Within PBEsol on HSE06 geometries, the model's 5 In atoms bonded to six O in the amorphous InGa3Zn2O8 in a stack of amorphous HfO<sub>2</sub> film on amorphous InGa<sub>3</sub>Zn<sub>2</sub>O<sub>8</sub> (remark: atoms' shifts narrowly missed their lab check; one small model of the interface) is found to have an average initial-state In 3d core-level shift relative to the mean binding energy inside the amorphous InGa<sub>3</sub>Zn<sub>2</sub>O<sub>8</sub> of -0.03 eV, a minimum initial-state ΔBE(In 3d) vs. mean line in the a-InGa<sub>3</sub>Zn<sub>2</sub>O<sub>8</sub> interior of -0.25 eV and a highest initial-state In 3d CLS from the average line in the interior of the amorphous InGa<sub>3</sub>Zn<sub>2</sub>O<sub>8</sub> of 0.26 eV.
Within PBEsol on HSE06 geometries, the model's 11 In atoms bonded to two O and two P in the InP in a stack of Al<sub>2</sub>O<sub>3</sub> on indium-terminated (001) InP (remark: atoms' shifts narrowly missed their lab check; one small model of the interface) is found to have a mean In 3d chemical shift (initial state) from the average binding energy in the bulk-like InP region of -0.28 eV, a minimum In 3d binding-energy shift in the initial-state approximation, referenced to the mean line inside the InP of -0.96 eV and a highest initial-state In 3d core-level shift with respect to the mean in the InP interior of -0.01 eV.